First-principles data

We ran r2SCAN+rVV10 on a learned potential's paths on Al vacancy (V_Al) diffusion in InAlSb2 (space group P-4m2) (ion charge: 3, path: the easiest that leads in all three directions) and found that its energy barrier to migration in three dimensions using only the diffusing ion's own sites is 2.71 eV.